Within r2SCAN shifted to the HSE06 gap, UNpO₅ [C2/c, No. 15] is found to have a refractive index at 589 nm (perpendicular to the bc plane) of 2.12, a refractive index at 589 nm (along c) of 2.14 and a refractive index at 589 nm (along b) of 2.25.
Ca₂YAgTe₄ [P2/m, No. 10] was studied in r2SCAN+rVV10 shifted to the HSE06 gap, where its refractive index at 589 nm (at 45° from a) equals 3.05, its refractive index at 589 nm (along b) equals 3.08 and its refractive index at 589 nm (at 25° from c) equals 3.17.
W₃MoTe₆Se₂ [P3m1, No. 156] was studied in r2SCAN+rVV10 shifted to the HSE06 gap, where its refractive index at 589 nm (across c) equals 4.84 and its refractive index at 589 nm (along c) equals 3.80.
SrVF₇ [P2₁/m, No. 11] was studied in r2SCAN shifted to the HSE06 gap, where its refractive index at 589 nm (at 15° from a) equals 1.76, its refractive index at 589 nm (along b) equals 1.76 and its refractive index at 589 nm (at 10° from c) equals 1.77.
Fe₂RhBr₈ [Cm, No. 8] was studied in r2SCAN+U+rVV10 shifted to the HSE06 gap, where its refractive index at 589 nm (along b) equals 2.50, its refractive index at 589 nm (at 18° from a) equals 2.71 and its refractive index at 589 nm (at 18° from c) equals 2.97.
CaO2 [C2/c] was studied in r2SCAN shifted to the HSE06 gap, where its refractive index at 589 nm (perpendicular to the bc plane) equals 1.66, its refractive index at 589 nm (along b) equals 1.74 and its refractive index at 589 nm (along c) equals 1.88. In experiments on CaO2 (tetragonal, I4/mmm), the refractive index is 1.895 (at 589 nm).
CaBiSe₂F [P4/nmm, No. 129] was studied in r2SCAN shifted to the HSE06 gap + spin-orbit coupling, where its refractive index at 589 nm (across c) equals 2.41 and its refractive index at 589 nm (along c) equals 3.17.
Within r2SCAN shifted to the HSE06 gap, Ag₁₀Ge₃S₁₁ [P1̄, No. 2] is found to have a refractive index at 589 nm (at 35° from a) of 2.81, a refractive index at 589 nm (at 46° from c) of 2.84 and a refractive index at 589 nm (at 48° from b) of 2.86.
Cs₂CuPuBr₆ [C2/m, No. 12] was studied in r2SCAN+rVV10 shifted to the HSE06 gap, where its refractive index at 589 nm (nearly perpendicular to the bc plane) equals 1.81, its refractive index at 589 nm (along b) equals 1.82 and its refractive index at 589 nm (at 6° from c) equals 1.89.
TlBi2Cl7 [P-1] was studied in r2SCAN+rVV10 shifted to the HSE06 gap, where its refractive index at 589 nm (at 11° from a) equals 2.18, its refractive index at 589 nm (at 9° from b) equals 2.20 and its refractive index at 589 nm (nearly perpendicular to the ab plane) equals 2.21.
Na2Er2O(BO3)2 [P21/c] was studied in r2SCAN shifted to the HSE06 gap, where its refractive index at 589 nm (at 59° from a) equals 1.74, its refractive index at 589 nm (along b) equals 1.75 and its refractive index at 589 nm (at 31° from c) equals 1.77.
La2Ti4O11 [C2/c] was studied in r2SCAN shifted to the HSE06 gap, where its refractive index at 589 nm (nearly perpendicular to the bc plane) equals 2.16, its refractive index at 589 nm (along b) equals 2.20 and its refractive index at 589 nm (at 9° from c) equals 2.22.
Within r2SCAN+rVV10 shifted to the HSE06 gap, BaAgSb [I4₁md, No. 109] is found to have a refractive index at 589 nm (across c) of 5.05 and a refractive index at 589 nm (along c) of 4.92.
WTeBr₉ [P2₁/m, No. 11] was studied in r2SCAN+U+rVV10 shifted to the HSE06 gap, where its refractive index at 589 nm (at 30° from c) equals 2.43, its refractive index at 589 nm (at 17° from a) equals 2.70 and its refractive index at 589 nm (along b) equals 2.67.
Tb(IO3)3 [P21/c] was studied in r2SCAN shifted to the HSE06 gap, where its refractive index at 589 nm (along b) equals 2.00, its refractive index at 589 nm (at 7° from c) equals 2.04 and its refractive index at 589 nm (nearly perpendicular to the bc plane) equals 2.12.
Ca₂PaP₃ [C2/m, No. 12] was studied in r2SCAN shifted to the HSE06 gap, where its refractive index at 589 nm (perpendicular to the ab plane) equals 4.04, its refractive index at 589 nm (along a) equals 4.62 and its refractive index at 589 nm (along b) equals 4.69.
Ba₂CuTi₂F₁₄ [C2/c, No. 15] was studied in r2SCAN shifted to the HSE06 gap, where its refractive index at 589 nm (at 13° from c) equals 1.54, its refractive index at 589 nm (along b) equals 1.54 and its refractive index at 589 nm (at 15° from a) equals 1.55.
Within r2SCAN+rVV10 shifted to the HSE06 gap, C₁₀H₁₅N₃OS [P1̄, No. 2] is found to have a refractive index at 589 nm (at 55° from a) of 1.56, a refractive index at 589 nm (at 39° from b) of 1.84 and a refractive index at 589 nm (at 35° from a) of 1.90.
PtScTaO₆ [P4₂nm, No. 102] was studied in r2SCAN shifted to the HSE06 gap, where its refractive index at 589 nm (across c) equals 2.37 and its refractive index at 589 nm (along c) equals 2.53.
Within r2SCAN shifted to the HSE06 gap + spin-orbit coupling, Li2AcAlO4 [I-42m] is found to have a refractive index at 589 nm (across c) of 1.82 and a refractive index at 589 nm (along c) of 1.85.
Within r2SCAN+rVV10 shifted to the HSE06 gap, C₁₈H₁₇ClFNOS [P2₁, No. 4] is found to have a refractive index at 589 nm (along b) of 1.75, a refractive index at 589 nm (at 33° from c) of 1.76 and a refractive index at 589 nm (at 54° from a) of 1.86.
Within r2SCAN+rVV10 shifted to the HSE06 gap, BaAg₂RuCl₈ [P1̄, No. 2] is found to have a refractive index at 589 nm (at 14° from a) of 1.81, a refractive index at 589 nm (at 13° from c) of 1.89 and a refractive index at 589 nm (nearly perpendicular to the ac plane) of 1.92.
Within r2SCAN shifted to the HSE06 gap, Ca₅Nb₄O₁₅ [P3̄m1, No. 164] is found to have a refractive index at 589 nm (across c) of 2.20 and a refractive index at 589 nm (along c) of 2.11.
Ag₅AuF₄ [Cm, No. 8] was studied in r2SCAN shifted to the HSE06 gap, where its refractive index at 589 nm (at 40° from a) equals 2.59, its refractive index at 589 nm (along b) equals 2.61 and its refractive index at 589 nm (at 17° from c) equals 2.91.